First-principles data

According to r2SCAN ΔSCF on r2SCAN+rVV10 geometries, a surface Ir atom (bonded to 9 Ir, and to F of the adsorbate; 1.2 Å below the adsorbate-free surface's top heavy atom) beside adsorbed atomic F on (2×2)-O_fcc/Ir(111) at θ_O = 0.25 (surface concentration Γ = 0.98 nm⁻²) (remark: its lab check passed, but had no case like this) has a core-level Ir 4f7/2 binding energy (from the Fermi level, calibrated to one measured line) of 60.80 eV, a core-level Ir 4f7/2 binding-energy shift (relative to the substrate's own line) of 0.00 eV, an initial-state part of the Ir 4f7/2 shift (relative to the substrate's own line) of -0.02 eV and a final-state (screening) part of the Ir 4f7/2 shift (relative to the substrate's own line) of 0.02 eV.